{"formula": "Ag₂Cu₃NiSn₂", "sg": "R3m, No. 160", "case": "at 3 GPa", "xc": "DFT-PBE", "lattice constant a [Å]": 4.434, "lattice constant c [Å]": 22.07, "density [g/cm³]": 9.314, "mean distance to the nearest neighbour [Å]": 2.633, "shortest distance from Sn to its first shell of neighbours [Å]": 2.679, "longest distance from Sn to its first shell of neighbours [Å]": 3.054}